monoclinic BaLiCdGa2 (C2, No. 5) / SOGGA11 / density of states N(E) averaged over approximately EF ± 0.4 eV: 0.585 states/eV per atom
monoclinic Ta3MoN4 (P2/m, No. 10) / r2SCAN / density of states N(E) averaged over approximately EF ± 0.4 eV: 0.338 states/eV per atom
trigonal Ca3Cu2Zn2Sb4 (P-3m1, No. 164) / PBEsol / density of states N(E) averaged over approximately EF ± 0.4 eV: 0.112 states/eV per atom
monoclinic MgAu6Zn5 (C2/m, No. 12), neutral zinc vacancy (V_Zn) (site 1 of 3), 24 atoms per supercell / r2SCAN (remark: doubtful) / density of states N(E) averaged over approximately EF ± 0.4 eV: 0.235 states/eV per atom
Co2Al3 (P-3m1) / BEEF-vdW / density of states N(E) averaged over approximately EF ± 0.4 eV: 0.774 states/eV per atom
TaW3S3Se5 (P3m1) / LDA / density of states N(E) averaged over approximately EF ± 0.4 eV: 0.204 states/eV per atom
PtAu15 (P-6m2), neutral Au vacancy (site 5 of 5), 32-atom cell / BEEF-vdW / density of states N(E) averaged over approximately EF ± 0.4 eV: 0.324 states/eV per atom
BaAg3Sb2 (C2/m) / mBEEF / density of states N(E) averaged over approximately EF ± 0.4 eV: 0.234 states/eV per atom
trigonal TiMo3S7Te (P3m1, No. 156) / rVV10 / density of states N(E) averaged over approximately EF ± 0.4 eV: 0.253 states/eV per atom / spin polarization ratio near the Fermi energy: 19.53 % / largest atomic spin magnetic moment: 0.417 μB
tetragonal Ir2Ni4GaSi (P-4m2, No. 115), antimony dopant on a silicon site (Sb_Si), on 1 of 4 sublattice sites / r2SCAN / density of states N(E) averaged over approximately EF ± 0.4 eV: 0.758 states/eV per atom / spin polarization ratio near the Fermi energy: -48.76 % / cell spin magnetic moment: 9.747 μB / largest atomic spin magnetic moment: 0.767 μB
tetragonal CaRuBN (P4/nmm, No. 129), iridium dopant on a ruthenium site (Ir_Ru), x_Ir = 25% / HSE12+SOC / density of states N(E) averaged over approximately EF ± 0.4 eV: 0.276 states/eV per atom
trigonal Zr3S3Se2Te (P3m1, No. 156), phosphorus dopant on a selenium site (P_Se) (site 2 of 2), x_P = 12.5% / optB88-vdW / density of states N(E) averaged over approximately EF ± 0.4 eV: 0.163 states/eV per atom
BaPt3Cu2 (P6/mmm), neutral Cu vacancy, 36-atom cell / r2SCAN / density of states N(E) averaged over approximately EF ± 0.4 eV: 0.519 states/eV per atom
Sc2PdCuAl4 (Amm2), Zr substituting for Sc (next to 10 Al and 3 Cu), 1 in 8 / HSE06 / density of states N(E) averaged over approximately EF ± 0.4 eV: 0.261 states/eV per atom
orthorhombic TaWSi (Pnma, No. 62), neutral silicon vacancy (V_Si), 24 atoms per supercell / r²SCAN+SOC / density of states N(E) averaged over approximately EF ± 0.4 eV: 0.509 states/eV per atom
trigonal Mo2CuAl9 (P312, No. 149) / r²SCAN+rVV10 / density of states N(E) averaged over approximately EF ± 0.4 eV: 0.455 states/eV per atom
hexagonal MgB2, zirconium dopant on a magnesium site (Zr_Mg), x_Zr = 12.5% / N12 / density of states N(E) averaged over approximately EF ± 0.4 eV: 0.221 states/eV per atom
tetragonal CoSn2 (I4/mcm, No. 140), zirconium dopant on a cobalt site (Zr_Co), on 1 of 8 sublattice sites / r2SCAN / density of states N(E) averaged over approximately EF ± 0.4 eV: 0.561 states/eV per atom
monoclinic Ca4Zn3Cu3Al2 (Pm, No. 6) / HSE06 / density of states N(E) averaged over approximately EF ± 0.4 eV: 0.379 states/eV per atom
NiAs-type IrSn (P63/mmc), Co substituting for Sn, 5.56% Co / PBEsol / density of states N(E) averaged over approximately EF ± 0.4 eV: 0.531 states/eV per atom / spin polarization ratio near the Fermi energy: -12.62 % / cell spin magnetic moment: 2.757 μB / largest atomic spin magnetic moment: 1.985 μB
hexagonal Fe5Si3 (P6_3/mcm, No. 193), ruthenium dopant on an iron site (Ru_Fe) (8-fold site), on 1 of 20 sublattice sites / PBEsol / density of states N(E) averaged over approximately EF ± 0.4 eV: 0.906 states/eV per atom / spin polarization ratio near the Fermi energy: -33.07 % / cell spin magnetic moment: 28.23 μB / largest atomic spin magnetic moment: 1.747 μB
Au3InGaSn (P21/m), neutral Sn-on-Ga antisite, 24-atom cell / OFR2 / density of states N(E) averaged over approximately EF ± 0.4 eV: 0.350 states/eV per atom
Cu3Au-type MnPt3, tantalum dopant on a manganese site (Ta_Mn), on 1 of 8 sublattice sites / HSE06 (remark: doubtful) / density of states N(E) averaged over approximately EF ± 0.4 eV: 0.462 states/eV per atom
Ba2SrCr2O8 (R3m) / v2-sregTM / density of states N(E) averaged over approximately EF ± 0.4 eV: 0.390 states/eV per atom / spin polarization ratio near the Fermi energy: 99.99 % / largest atomic spin magnetic moment: 0.948 μB